Computed values

Formula & Space group & System & Functional & Remark & Result \\
\hline
molybdenum tetraiodide & Cmc21, no. 36 & - & optB88-vdW//rev-vdW-DF2 & not checked against measurements; open d shells are described poorly without a U & enthalpy of formation at 298 K from solid Mo and I2 gas at 1 bar (harmonic approximation) -0.536 eV per atom \\
reaction Co(acac)3* → Co(acac)2* + acac* on Al/Co-terminated CoAl(110) & - & acac: acetylacetonate & harmonic transition-state theory on RPBE//rev-vdW-DF2 & DFT didn't follow the whole path; the reactant is unbound in this method, so this means little & log10 of the forward rate coefficient in s⁻¹ at 200 °C 13.0; log10 of the forward rate coefficient in s⁻¹ at 300 °C 13.1; log10 of the forward rate coefficient in s⁻¹ at 400 °C 13.1 \\
Mn segregated at the fcc Ir Σ5 (210)[001] symmetric tilt GB & - & substituted for Ir, areal solute concentration 1.21 atoms/nm² & DFT (LDA) & - & Mn dopant magnetic moment 3.31 μ_B \\
TS2 structure for aqueous-phase Si–Ge scission of SiH(GeH3)(OH)-GeH3 (a molecular model of SiGe) by the OH⁻ anion & - & 3 further explicit waters, etchant at 1 mol/L, associative path; at this point: Si-Ge breaks & ωB97M-V/SMD//B3LYP-D4 & - & Wiberg bond order (WBO) of the silicon–germanium bond to the leaving group 0.27; net atomic charge of the silicon centre from intrinsic atomic orbitals 1.16 e; IAO atomic charge on the departing Ge atom -0.30 e \\
gaseous HfHF2⁺ & - & singlet, cation of: difluorohydridohafnium & ωB97X-D3(BJ) & - & zero-point vibrational energy 0.279 eV \\
Br/Si(001)-(2×1) & - & reaction H(g) + Br* → HBr(g) (abstraction by a radical) at a surface Si atom, 2.36 nm² surface cell & transition-state theory on HSE06-D3(BJ)//r2SCAN+rVV10 with a CCSD(T) cluster correction & r2SCAN+rVV10 missed its lab check on barriers & log10 r (r in s⁻¹ per free site), from the gas phase at 1 Torr and 400 °C 3.6; log10 r (r in s⁻¹ per free site), from the gas phase at 1 Torr and 600 °C 4.1; log10 r (r in s⁻¹ per free site), from the gas phase at 1 Torr and 800 °C 4.5; log10 r (r in s⁻¹ per free site), from the gas phase at 1 Torr and 1000 °C 4.7 \\
gas-phase dissociative electron attachment e⁻ + InCl(OMe) → In(OMe) + Cl⁻ & - & - & CCSD(T)//ωB97X-D3(BJ) & not checked against measurements & minimum energy thermochemically required for the reaction at 0 K -1.61 eV \\
gas-phase reaction GeF(OH)3 → Ge(OH)3 + F & - & - & r2SCAN-D4//PBE0-D3(BJ) & - & bond dissociation enthalpy at 298 K 521.8 kJ mol⁻¹ \\
surface-bound SiCl on the (111) facet of platinum & - & surface cell area 1.29 nm² & rev-vdW-DF2 & - & average formation energy ΔE_form per adsorbed species at 0.8 adsorbates/nm², with gaseous SiH4, HCl and H2 as references -3.26 eV; average formation energy ΔE_form per adsorbed species at 3.1 adsorbates/nm², with gaseous SiH4, HCl and H2 as references -3.14 eV; average formation energy ΔE_form per adsorbed species at 6.2 adsorbates/nm², with gaseous SiH4, HCl and H2 as references -3.04 eV; average formation energy ΔE_form per adsorbed species at 7.0 adsorbates/nm², with gaseous SiH4, HCl and H2 as references -2.97 eV \\
the gas-phase reaction SiH2Br2 → SiHBr2 + H & - & - & PBE0-D3(BJ) & - & bond dissociation enthalpy at 298 K 353.9 kJ mol⁻¹; entropy of reaction, ΔS_rxn (T = 298 K, P = 1 bar) 124 J/(mol K) \\
bare W(110) & - & dichlorobis(cyclopentadienyl)hafnium adsorbed on a full inhibitor layer of (dimethylamino)trimethylsilane (bound by SiMe3(NMe2) → SiC5H14N* + ½ H2; 2.0 per nm²), less one molecule per cell,, 1.48 nm² cell & transition-state theory on optB88-vdW//r2SCAN+rVV10 & not checked against measurements; with estimated vibrations & Arrhenius activation energy of molecular desorption at 250 °C 1.74 eV; log10 of the rate constant for non-dissociative desorption in s⁻¹ at 150 °C -2.0; log10 of the rate constant for non-dissociative desorption in s⁻¹ at 250 °C 2.0; log10 of the rate constant for non-dissociative desorption in s⁻¹ at 350 °C 4.7 \\
hydroxylated monoclinic HfO2(-111), with 2.3 terminal OH and 2.3 bridging OH per nm² & - & band of the bend of OH bonded to two Hf (the 2nd highest in wavenumber of 3 such; one mode per cell) at the reacting site after the step OH* + EtSH → SEt* + H2O, 1.3 nm² cell & rev-vdW-DF2 & such values missed their lab check in r2SCAN+rVV10; the product may have lower forms & ω_harm 856 cm^-1 \\
monoclinic ZrO2, space group P21/c, doped with lanthanum (12.5% of cation sites) and containing 3.12% compensating oxygen vacancies & - & Zr28La4O62 SQS supercell, one configuration, matched to the polar phase's (111) plane at +2% biaxial strain, own lowest-energy orientation & DFT-r2SCAN & not checked against measurements & average clamped static dielectric constant 23.2; static permittivity normal to the film at fixed strain, with its long axis at about 55° to the film's normal, its twofold axis at about 55° to the film's normal and the normal within its obtuse angle 23.2; direction-averaged optical permittivity 4.86; lowest eigenvalue of the clamped static dielectric tensor 20.4; intermediate principal component of the static permittivity tensor (clamped) 23.4; largest principal static dielectric constant at fixed strain 25.7 \\
CH2OH adsorbed on the Al-terminated (110) surface of γ-TiAl & - & - & RPBE//rev-vdW-DF2 & the same calculation in rev-vdW-DF2 missed its lab check & energy of formation from CH4(g), H2O(g) and H2(g) 1.65 eV \\
β-silicon carbide & - & Ca atom occupying a Si lattice site (Ca_Si), +1 charge state with 3 unpaired e⁻, excluding scattering by free carriers & PBEsol (partly with r2SCAN force constants) + T-matrix and Boltzmann transport & the same calculation in r2SCAN missed its lab check on dopants that give free carriers; the defect's scattering is probably a little low; leaves out scattering by the defect's spin or reorientation; may not be converged in the phonon mesh; from a small supercell, whose images affect the defect strongly & defect density required to reduce the lattice thermal conductivity by 10% at 300 K 1.8e+18 per cm³; defect density required to reduce the lattice thermal conductivity by 50% at 300 K 4.5e+19 per cm³ \\
amorphous In-Ga-Zn-O (In:Ga:Zn = 4:2:3) & - & O atom (neighbours Ga at 1.89 Å (which has 4 O), Zn at 1.97 Å (4 O), In at 2.13 Å (5 O), In at 2.21 Å (5 O); 2.91 Å from the defect) at an O vacancy (charge +2; the missing O was bonded to 1 In, 1 Ga and 2 Zn; nearest metals Zn at 2.1 Å, In at 2.5 Å, Ga at 2.6 Å, Zn at 2.7 Å and Zn at 3.5 Å) & HSE06 on r2SCAN geometries & such values missed their lab check; a learned potential made the glass; includes a lasting rearrangement of the glass & ¹⁷O quadrupolar coupling constant C_Q 1.43 MHz; electric field gradient asymmetry parameter 0.47 \\
amorphous In-Ga-O with In:Ga = 3:1 & - & O atom (bonded to 2 In and 2 Ga; 3.39 Å from the defect) at an O vacancy holding one H (charge +1; as H on metal; the missing O was bonded to 1 In and 2 Ga; nearest metals Ga at 2.1 Å, In at 2.3 Å, Ga at 2.7 Å, Ga at 3.3 Å and In at 3.5 Å) & HSE06 on r2SCAN geometries & such values missed their lab check; a learned potential made the glass & ¹⁷O quadrupolar coupling constant C_Q -1.73 MHz \\
amorphous WO3 with an OH density of 4.1 nm⁻², as a model of native W oxide & - & reaction Ru(EtCp)(NC4H4) → RuC11H13N(H)* (in which the surface's O-H bond parts, with what it took from the surface in brackets; Ru(EtCp)(NC4H4) = (ethylcyclopentadienyl)(pyrrolyl)ruthenium), 1.46 nm² surface unit cell, gas-phase pressure of 10 Pa & transition-state theory on HSE06-D3(BJ)//r2SCAN+rVV10 & r2SCAN+rVV10 missed its lab check on sticking probabilities; no saddle was found; one patch of a glass that a learned potential made; the product can fall back, so it assumes a further step that takes 1 s & log10 of the net turnover frequency in s⁻¹ at 150 °C, neglecting competing reactions 4.2; log10 of the net turnover frequency in s⁻¹ at 250 °C, neglecting competing reactions 1.5; log10 of the net turnover frequency in s⁻¹ at 350 °C, neglecting competing reactions -1.1; log10 of the net turnover frequency in s⁻¹ at 450 °C, neglecting competing reactions -3.0 \\
wurtzite GaN & P63mc & Se on N's site, charge +1, no free-carrier scattering, 1e20 defects/cm³, averaged over directions & PBEsol (partly with r2SCAN force constants) + T-matrix and Boltzmann transport & the same calculation in r2SCAN missed its lab check on dopants that give free carriers; the defect's scattering is probably a little low & loss of lattice thermal conductivity (LTC) at 300 K 49 %; defect contribution to the thermal resistivity at 300 K 4.2 m K/kW \\
gas-phase dissociative electron attachment e⁻ + PH2(NEtMe) → PH(NEtMe)⁻ + H & - & - & CCSD(T)//ωB97X-D3(BJ) & not checked against measurements & minimum energy thermochemically required for the reaction at 0 K 2.34 eV \\
the gas-phase ligand exchange ZnCl2 + AlH3 → ZnHCl + AlH2Cl & - & - & ωB97X-D3(BJ) & - & reacting Zn-Cl bond length in reactant 1 2.08 angstrom; Mayer bond order of the first reactant's reacting zinc–chlorine bond 1.10; q_Hirshfeld(Zn) in the first reactant 0.56 e; reacting Al-H bond distance in reactant 2 1.59 angstrom; second-reactant Mayer bond order for the Al–H bond that undergoes reaction 0.95; Hirshfeld atomic charge q(Al) in the second reactant 0.49 e \\
CaAgBi & P63/mmc, no. 194 & DFT-r2SCAN optimised crystal structure & HSE06 + Boltzmann transport with a constant mean free path & the same calculation in r2SCAN missed its lab check; without dispersion, so weakly bound layers or chains may lie too far apart; its Fermi surface is small, so slight doping could change this greatly; the mean Hall coefficient's sign depends on the scattering that is assumed; so anisotropic that a polycrystal's value can lie far from the mean & ordinary low-field Hall coefficient R_H for B ∥ a at 295 K (negative for electrons) -972 ×10⁻¹⁰ m³/C; 295 K low-field ordinary Hall coefficient (B along c, electrons negative, holes positive) -916 ×10⁻¹⁰ m³/C; direction-averaged ordinary low-field Hall coefficient R_H at 295 K (negative for electrons) -953 ×10⁻¹⁰ m³/C \\
one Ir atom adsorbed on a freestanding 1H-MoS2 monolayer bearing one upper-surface V_S, at 6% biaxial tension & - & adatom site after deposition from below & r2SCAN+rVV10 & - & Bader charge of Ir -0.15 e; site-projected moment of Ir (Hirshfeld scheme) 0.07 μ_B; total spin moment M_tot 1 μ_B; minimum Ir–S separation 2.29 angstrom; minimum Ir–Mo separation 2.43 angstrom \\
a-Al2O3 (7.2 F/nm²) & - & Si atom (bonded to N and 3 C) of intact adsorbed SiMe3(NMe2), adsorbed at an areal density of 0.90/nm² & r2SCAN+rVV10 & one small patch, and a learned potential made the glass; the surface is metastable, as it has a lower form; a bond of the surface opens & d(Si–N) 1.85 angstrom; distance from Si to its nearest bonded C neighbour 1.85 angstrom; longest Si–C bond length 1.87 angstrom; height z (z = 0 at the top heavy atom of the adsorbate-free surface) 1.2 angstrom \\